First-principles data

Compound; Case; Method; Result
α-cristobalite SiO2(101) with 4.9 single silanols per nm²; "reaction Zn-O-H* + Hf(NMe2)4 → Zn-O-Hf(NMe2)3* + HNMe2 (next cycle's ligand exchange; following O-H* + ZnMe2 → O-ZnMe* + CH4 and then O-ZnMe* + H2O → O-Zn(OH)* + CH4; the grafted Zn is bonded to one O and one OH of the surface), 1.63 nm² cell"; r2SCAN+rVV10; "R(H-N) in the transition-state geometry, new bond 1.44 Å; R(Hf-O) in the transition-state geometry, new bond 2.12 Å; d(O–H) at the TS (bond cleaved) 1.13 Å; d(Hf–N) at the TS (bond cleaved) 2.22 Å; lower-bound estimate of the transition structure's imaginary frequency 746 cm^-1"
β-Si3N4(0001) substrate with reactive-site densities of 6.0 NH2/nm² and 6.0 NH/nm²; "reaction N-Hf(NEtMe)3* + N2H4 → N-Hf(NEtMe)2(NHNH2)* + HNEtMe (co-reactant's ligand exchange; following N-H* + Hf(NEtMe)4 → N-Hf(NEtMe)3* + HNEtMe; the grafted Hf is bonded to one NH and one NH2 of the surface), 1.50 nm² cell"; r2SCAN+rVV10; "R(H-N) in the transition-state geometry, new bond 1.30 Å; R(Hf-N) in the transition-state geometry, new bond 2.37 Å; d(N–H) at the TS (bond cleaved) 1.30 Å; d(Hf–N) at the TS (bond cleaved) 2.28 Å; lower-bound estimate of the transition structure's imaginary frequency 1158 cm^-1"